crystal & symmetry & case & method & remark & result & experiment \\
\hline
CaCuAsF & P4/nmm & -1% uniaxial strain along [100] & HSE06 hybrid DFT & - & electronic density of states near the Fermi level (within about 0.2 eV) 0.174 states/eV per atom; E$_{strained}$ − E$_{unstrained}$ 0.366 meV/atom; axial stress under uniaxial loading (tensile positive) -0.521 GPa & - \\
LaCoO$_3$ & Imma, orthorhombic & at 6 GPa & SOGGA & - & electronic density of states near the Fermi level (within about 0.2 eV) 0.720 states/eV per atom; spin polarization ratio near the Fermi energy -60.07 %; maximum local spin moment 0.913 μB & - \\
CrRh & Pmma, orthorhombic & - & WC & - & electronic density of states near the Fermi level (within about 0.2 eV) 1.016 states/eV per atom; mean Fermi speed 3.461 10⁵ m/s & - \\
V3Nb5 & P4/mmm & - & DFT (PBEsol) & - & electronic density of states near the Fermi level (within about 0.2 eV) 1.630 states/eV per atom & - \\
PaAsSe & P4/nmm, tetragonal & - & mBEEF & - & electronic density of states near the Fermi level (within about 0.2 eV) 1.125 states/eV per atom; maximum local spin moment 1.111 μB & - \\
PdNiAu6 & I4/mmm & -2% biaxial strain in the (001) plane & vdW-DF3-opt1 & - & electronic density of states near the Fermi level (within about 0.2 eV) 0.516 states/eV per atom & - \\
NpMn$_2$ & Fd$\bar{3}$m, cubic & - & DFT (PBEsol) & doubtful: the run may have ended in a false, metastable or unconverged electronic or spin state & electronic density of states near the Fermi level (within about 0.2 eV) 2.476 states/eV per atom; spin polarization ratio near the Fermi energy -2.56 %; maximum local spin moment 0.815 μB & NpMn2 (cubic Laves phase (MgCu2 type), Fd-3m): ordered moment 0.3 μB (for Np, neutron diffraction or Mössbauer) \\
AuZn$_2$Sn & P4/mmm, tetragonal & - & DFT-LDA & - & electronic density of states near the Fermi level (within about 0.2 eV) 0.376 states/eV per atom; mean Fermi speed 11.53 10⁵ m/s; elastic tensor component C$_{11}$ 90.95 GPa; elastic tensor component C$_{12}$ 104.7 GPa; elastic tensor component C$_{13}$ 96.52 GPa; elastic tensor component C$_{33}$ 94.98 GPa & - \\
tetragonal Cr$_2$B & - & biaxial ε$_∥$ = -1%, (001) plane & HSE06 hybrid DFT & - & electronic density of states near the Fermi level (within about 0.2 eV) 0.381 states/eV per atom; E$_{strained}$ − E$_{unstrained}$ 3.681 meV/atom; average in-plane normal stress (+ tensile, − compressive) -6.318 GPa & - \\
DyMnSb$_2$ & P4/nmm, tetragonal & - & DFT (PBEsol) & - & electronic density of states near the Fermi level (within about 0.2 eV) 2.085 states/eV per atom; spin polarization ratio near the Fermi energy -66.04 %; maximum local spin moment 4.617 μB & - \\
ZrNi$_2$Sn & P6$_3$/mmc, hexagonal & - & MS-PBEl & - & electronic density of states near the Fermi level (within about 0.2 eV) 0.666 states/eV per atom & - \\
NiAs-type NbS & - & at 2.5 GPa & BLYP & - & electronic density of states near the Fermi level (within about 0.2 eV) 0.752 states/eV per atom; mean Fermi speed 4.722 10⁵ m/s & - \\
NbCu & P4/nmm, tetragonal & - & SCAN & - & electronic density of states near the Fermi level (within about 0.2 eV) 0.959 states/eV per atom; mean Fermi speed 2.875 10⁵ m/s & - \\
Ir$_3$Te$_4$ & R$\bar{3}$m, rhombohedral & biaxial ε$_∥$ = +1.6%, (11$\bar{2}$0) plane & DFT (PBEsol) & - & electronic density of states near the Fermi level (within about 0.2 eV) 0.862 states/eV per atom; E$_{strained}$ − E$_{unstrained}$ 3.585 meV/atom; average in-plane normal stress (+ tensile, − compressive) 1.475 GPa & - \\
MnAu4Mg3 & I4/mmm & +2.25% biaxial strain in the (001) plane, other dimensions held & r2SCAN meta-GGA & - & electronic density of states near the Fermi level (within about 0.2 eV) 0.305 states/eV per atom; spin polarization ratio near the Fermi energy -6.41 %; maximum local spin moment 4.240 μB; E$_{strained}$ − E$_{unstrained}$ 10.42 meV/atom; average in-plane normal stress (+ tensile, − compressive) 4.024 GPa & - \\
TiFe$_3$Al$_2$ & P4/mmm, tetragonal & -3.6% biaxial (001) strain at constant perpendicular cell length & MS2 & - & electronic density of states near the Fermi level (within about 0.2 eV) 0.429 states/eV per atom; spin polarization ratio near the Fermi energy -48.18 %; maximum local spin moment 1.031 μB; E$_{strained}$ − E$_{unstrained}$ 46.83 meV/atom; average in-plane normal stress (+ tensile, − compressive) -18.37 GPa & - \\
Sc3PdNi2 & P4/mmm & - & HSE06 hybrid DFT & - & electronic density of states near the Fermi level (within about 0.2 eV) 0.493 states/eV per atom; G$_{Hill}$ 55.32 GPa; Young's modulus (Voigt–Reuss–Hill average) 143.1 GPa; elastic tensor component C$_{11}$ 209.4 GPa; elastic tensor component C$_{12}$ 60.46 GPa; elastic tensor component C$_{13}$ 71.17 GPa & - \\
ordered PtS$_{0.5}$Se$_{0.5}$Te & R3m, rhombohedral & - & r2SCAN+rVV10 & - & electronic density of states near the Fermi level (within about 0.2 eV) 0.423 states/eV per atom; elastic tensor component C$_{11}$ 66.89 GPa; elastic tensor component C$_{12}$ 54.69 GPa; elastic tensor component C$_{13}$ 22.64 GPa; elastic tensor component C$_{33}$ 57.47 GPa; elastic tensor component C$_{44}$ 6.60 GPa & - \\
MnFe3PdNi5 & Pmm2 & - & PBEsol+SOC & - & electronic density of states near the Fermi level (within about 0.2 eV) 1.024 states/eV per atom; maximum local spin moment 2.714 μB; maximum magnitude of the site-projected orbital moment 0.055 μB & - \\
TiWPt2Al4 & Pmm2 & -3% biaxial strain in the (001) plane & r2SCAN meta-GGA & - & electronic density of states near the Fermi level (within about 0.2 eV) 0.469 states/eV per atom; E$_{strained}$ − E$_{unstrained}$ 28.10 meV/atom; average in-plane normal stress (+ tensile, − compressive) -10.43 GPa & - \\
TaFeAs & P$\bar{6}$2m, hexagonal & - & WC & - & electronic density of states near the Fermi level (within about 0.2 eV) 0.694 states/eV per atom; spin polarization ratio near the Fermi energy 20.09 %; maximum local spin moment 0.448 μB & - \\
Cd$_3$S$_2$Te & Immm, orthorhombic & - & r2SCAN-L & - & electronic density of states near the Fermi level (within about 0.2 eV) 0.107 states/eV per atom & - \\
TiVS$_4$ & P$\bar{3}$m1, trigonal & - & MS-B86bl & - & electronic density of states near the Fermi level (within about 0.2 eV) 0.287 states/eV per atom; spin polarization ratio near the Fermi energy 76.76 %; maximum local spin moment 1.233 μB & - \\
α-YC$_2$ & - & uniaxial [110] strain of +2% & r2SCAN meta-GGA & - & electronic density of states near the Fermi level (within about 0.2 eV) 0.245 states/eV per atom; mean Fermi speed 9.526 10⁵ m/s; E$_{strained}$ − E$_{unstrained}$ 3.291 meV/atom; axial stress under uniaxial loading (tensile positive) 3.738 GPa & - \\
CaCuFeGe$_2$ & I$\bar{4}$m2, tetragonal & biaxial ε$_∥$ = +2.4%, (001) plane & MN15-L & not the ground state & electronic density of states near the Fermi level (within about 0.2 eV) 0.442 states/eV per atom; spin polarization ratio near the Fermi energy -35.90 %; maximum local spin moment 3.085 μB & - \\
Hf$_5$Pt$_4$Au & P4/mmm, tetragonal & lattice fixed to that of Ti$_5$Pt$_4$Au & HSE12s & - & electronic density of states near the Fermi level (within about 0.2 eV) 0.579 states/eV per atom & - \\
MoMnNi$_2$ & I4/mmm, tetragonal & - & r2SCAN meta-GGA & doubtful & electronic density of states near the Fermi level (within about 0.2 eV) 0.640 states/eV per atom; mean Fermi speed 3.368 10⁵ m/s; spin polarization ratio near the Fermi energy -32.29 %; G$_{Hill}$ 94.26 GPa; Young's modulus (Voigt–Reuss–Hill average) 242.6 GPa; elastic tensor component C$_{11}$ 232.2 GPa & - \\
Au$_3$InSn$_2$ & P4mm, tetragonal & lattice fixed to that of Co$_3$InSn$_2$ & vdW-DF-C09 & - & electronic density of states near the Fermi level (within about 0.2 eV) 0.288 states/eV per atom & - \\
NiRuF$_6$ & P312, trigonal & -3% axial strain along [1$\bar{1}$00] at fixed cross-section & AM05 & - & electronic density of states near the Fermi level (within about 0.2 eV) 0.580 states/eV per atom; spin polarization ratio near the Fermi energy -98.64 %; maximum local spin moment 1.643 μB & - \\
Cu$_4$AgAl$_5$ & P4/mmm, tetragonal & uniaxial [110] strain of -1.2% & DFT (PBEsol) & - & electronic density of states near the Fermi level (within about 0.2 eV) 0.333 states/eV per atom & - \\
GaSnBi & I4mm, tetragonal & biaxial ε$_∥$ = -0.5%, (100) plane & HSE06 hybrid DFT & - & electronic density of states near the Fermi level (within about 0.2 eV) 0.389 states/eV per atom; mean Fermi speed 13.26 10⁵ m/s; E$_{strained}$ − E$_{unstrained}$ 0.293 meV/atom; average in-plane normal stress (+ tensile, − compressive) -0.358 GPa & - \\
bcc Cr & - & +1% biaxial (001) strain at constant perpendicular cell length & r2SCAN meta-GGA & - & electronic density of states near the Fermi level (within about 0.2 eV) 0.632 states/eV per atom; mean Fermi speed 5.521 10⁵ m/s; average in-plane normal stress (+ tensile, − compressive) 6.611 GPa & - \\